DFT results

According to B3LYP-D4/C-PCM with no outer waters, [TiF2(OH)(H2O)3] dissolved in water (octahedral, spin multiplicity 2) has a O-H bond length of the most positive H of 0.971 Å, a zero-point energy of 233.7 kJ/mol and a coordination number of Ti of 6.
According to B3LYP-D4/C-PCM with no outer waters, the aqueous [TeO2F(OH)]²⁻ ion (disphenoidal geometry, multiplicity 1) has a O-H bond length of the most positive H of 0.972 Å, a zero-point energy of 46.7 kJ/mol and a coordination number of Te of 4.
At the B3LYP-D4/C-PCM with no outer waters level, aqueous-phase [Cr(C2H8N2)2(H2O)2]3+ (octahedral, quartet, ligand bound by 4 amine N; ligand, in any protonation state: ethylenediamine) shows a O-H bond length of the most positive H of 0.973 Å, a zero-point energy of 748.8 kJ/mol and a coordination number of Cr of 6.
At the B3LYP-D4/C-PCM with no outer waters level, [Mn(H3SiO4)2(H2O)4] dissolved in water (octahedral, sextet, ligand bound by 2 O, protonated at O ×6; ligand, in any protonation state: silicate) shows a O-H bond length of the most positive H of 0.971 Å, a zero-point energy of 505.2 kJ/mol and a coordination number of Mn of 6.
According to B3LYP-D4/C-PCM with no outer waters, [Hg(C2HO4)(H2O)5]+ in aqueous media (octahedral, singlet, ligand bound by 1 carboxyl O, protonated at carboxyl O; ligand, in any protonation state: oxalate) has a O-H bond length of the most positive H of 0.972 Å, a zero-point energy of 411.2 kJ/mol and a coordination number of Hg of 6.
According to B3LYP-D4/C-PCM with no outer waters, [Co(C6H12NO4)(H2O)2]+ in aqueous media (distorted octahedral, quartet, ligand bound by 2 alcohol OH, 1 amine N and 1 carboxyl O, protonated at coordinated alcohol O ×2; ligand, in any protonation state: bicinate) has a O-H bond length of the most positive H of 0.971 Å, a zero-point energy of 637.2 kJ/mol and a coordination number of Co of 6.
According to B3LYP-D4/C-PCM with no outer waters, [Sr(C6H5O2)(H2O)7]+ in aqueous media (square antiprismatic, singlet, ligand bound by 1 phenolic O, protonated at phenolic O; ligand, in any protonation state: catecholate) has a O-H bond length of the most positive H of 0.970 Å, a zero-point energy of 691.0 kJ/mol and a coordination number of Sr of 8.
According to B3LYP-D4/C-PCM with no outer waters, [Cr(NH3)(H2O)5]²⁺ in aqueous solution (octahedral environment, total spin 2) has a O-H bond length of the most positive H of 0.972 Å, a zero-point energy of 413.4 kJ/mol and a coordination number of Cr of 6.
According to B3LYP-D4/C-PCM with no outer waters, [Zr(C3H2O4)(OH)(H2O)4]+ in aqueous media (distorted pentagonal bipyramidal, singlet, ligand bound by 2 carboxyl O; ligand, in any protonation state: malonate) has a O-H bond length of the most positive H of 0.972 Å, a zero-point energy of 431.9 kJ/mol and a coordination number of Zr of 7.
According to B3LYP-D4/C-PCM with no outer waters, the aqueous [AsO2(C3H2O4)(OH)]²⁻ ion (tetrahedral, singlet, ligand bound by 1 carboxyl O; ligand, in any protonation state: malonate) has a O-H bond length of the most positive H of 1.025 Å, a zero-point energy of 193.9 kJ/mol and a coordination number of As of 4.